clean Cu(111), ordered monolayer of the amine C8H19N (R-NH2 → RNH2*, R = octyl), coverage 4.55 molecules nm⁻², 1 per surface cell by BEEF-vdW on rev-vdW-DF2 geometries (remark: not checked against measurements) -> reaction energy per molecule (from the uncoated surface and the gas, negative if favourable) -0.80 eV, work function of the uncoated surface 4.98 eV
bare W(110), ordered monolayer of the phosphonic acid C12H11O3P (R-PO(OH)2 → RPO3H* + ½ H2, R = biphenyl-4-yl), 3.54 molecules per nm², 1 per cell by r2SCAN+rVV10 on rev-vdW-DF2 geometries (remark: not checked against measurements) -> reaction energy per molecule (from the uncoated surface and the gas, negative if favourable) -3.56 eV, work function of the uncoated surface 5.02 eV
clean Mo(110), ordered monolayer of the thiol C18H38S (R-SH → RS* + ½ H2, R = octadecyl), coverage 4.77 molecules nm⁻², 1 per surface cell by optB88-vdW on rev-vdW-DF2 geometries (remark: not checked against measurements) -> reaction energy per molecule (from the uncoated surface and the gas, negative if favourable) -4.47 eV
α-Al2O3(0001) (hydroxylated, 15.3 μ-OH/nm²), ordered monolayer of the silanetriol C11H26O4Si (O-H* + R-Si(OH)3 → O-Si(OH)2R* + H2O, R = 11-hydroxyundecyl), coverage 3.41 molecules nm⁻², 2 per surface cell by rev-vdW-DF2 (remark: not checked against measurements; the silanes aren't cross-linked) -> reaction energy per molecule (from the uncoated surface and the gas, negative if favourable) -1.26 eV, reaction energy per area (from the uncoated surface and the gas, negative if favourable) -4.3 eV/nm²
pristine (-111) facet of monoclinic-phase HfO2, ordered monolayer of the carboxylic acid C12H24O3 (R-COOH → RCOO* + H*, R = 11-hydroxyundecyl, H* on a surface anion), coverage 4.58 molecules nm⁻², 2 per surface cell by optB88-vdW on rev-vdW-DF2 geometries (remark: not checked against measurements) -> reaction energy per molecule (from the uncoated surface and the gas, negative if favourable) -3.53 eV